Simulation summary

[DFT (PBEsol)] cubic Nb (Im3̄m), in tension along [111], other stresses relaxed (remark: past the first instability in r2SCAN): true tensile stress (at 30% tensile strain) = 27.8 GPa, true tensile stress (at 32.5% tensile strain) = 28.7 GPa, true tensile stress (at 35% tensile strain) = 29.0 GPa, true tensile stress (at 37.5% tensile strain) = 28.1 GPa
[RPBE//rev-vdW-DF2] CH₃ adsorbed on the Ir(100) surface (remark: the same calculation in rev-vdW-DF2 missed its lab check): adsorption energy (negative if bound) = -1.74 eV, formation energy (against CH4(g) and H2(g)) = 0.63 eV
[HSE06 on r2SCAN+rVV10 geometries] a free-standing (100) film of 6 cation layers cut from polar orthorhombic (Pca21) ZrO2, polar axis c, with 2 × (O added as a peroxide) on each face per 26 Å² cell (remark: not checked against measurements; the bare film is only metastable): energy change from the bare film (per O added as a peroxide, taking up O2, negative if favorable) = 0.508 eV, change in ionisation energy from the bare film (from the bulk band edge, mean of both faces) = 1.34 eV
[rev-vdW-DF2 with HSE06 band edges] cubic Al3 Ga1 P4 (P4̄3m), Pd in an interstitial position (Pdᵢ), an ordered alloy, with the pure elements as reservoirs (remark: a lower state may be missing; not checked against measurements): formation energy with Fermi level in mid gap = 0.86 eV, most stable charge with Fermi level in mid gap = 0.00 e